{"formula": "manganese chromium nitride MnCrN2", "sg": "I-42d", "xc": "r2SCAN+rVV10", "E_form [eV/atom]": -0.65}
{"formula": "SiH2Se", "sg": "P21/c", "xc": "r2SCAN+D4", "crystal lattice energy [kJ/mol]": 79.5}
{"formula": "CsCrBr3", "sg": "C2/m", "xc": "r2SCAN+rVV10", "largest atomic magnetic moment [μB]": 3.51, "saturation magnetization [T]": 0.00}
{"formula": "titanium tungsten oxide TiWO4", "sg": "P21/c", "xc": "r²SCAN", "E_form [eV/atom]": -2.63}
{"formula": "cesium palladium gallium selenide CsPdGaSe3", "sg": "Cmcm", "xc": "r2SCAN+rVV10", "mean atomic volume [Å3/atom]": 32.6}
{"formula": "manganese technetium oxide MnTcO3", "sg": "R3c", "xc": "r2SCAN+U fit to orders", "magnon bandwidth from energy mapping [meV]": 139, "θ_CW (fit to energies of magnetic configurations) [K]": -696, "magnon velocity from energy mapping [km/s]": 11.2, "mean-field Néel temperature T_N from energy mapping [K]": 657}
{"formula": "K-Pt-Ga compound KPtGa2", "sg": "R-3m", "xc": "r²SCAN", "E_form [eV/atom]": -0.51}
{"formula": "Pb2(BO3)Br", "sg": "P321", "xc": "r2SCAN+rVV10", "E_form [eV/atom]": -1.79}
{"formula": "Na-Bi compound Na3Bi", "sg": "P63/mmc", "lab value": "density 3.7 g/cm³ (hexagonal, calculated density)", "xc": "r2SCAN+rVV10", "density [g/cc]": 4.13, "energy above the lowest-energy combination of other phases [meV/atom]": 112, "cohesive energy per atom [eV/atom]": 1.87}
{"formula": "NaAuCO3", "sg": "Pnma", "xc": "r²SCAN", "magnetic moment [μ_B/atom]": 0.00}
{"formula": "Pd-Be-Al compound Pd2BeAl", "sg": "P21", "xc": "r²SCAN", "mean atomic volume [Å3/atom]": 13.1}
{"formula": "scandium zirconium sulfide Sc2ZrS5", "sg": "C2/m", "xc": "r2SCAN+D3", "magnetic moment [μ_B/atom]": 0.00}
{"formula": "iron thorium nitride FeTh2N4", "sg": "I4/mmm", "xc": "r²SCAN", "mean atomic volume [Å3/atom]": 14.2}
{"formula": "Sr2HfGeO6", "sg": "I4/m", "xc": "r²SCAN", "density [g/cc]": 7.05, "energy above the lowest-energy combination of other phases [meV/atom]": 3, "cohesive energy per atom [eV/atom]": 6.16}
{"formula": "barium zinc germanide BaZnGe", "sg": "P-6m2", "xc": "r²SCAN", "calculated electronic band gap [eV]": 0.00}
{"formula": "MgGaSe2Br", "sg": "P63mc", "xc": "r2SCAN+rVV10", "mean atomic volume [Å3/atom]": 24.7}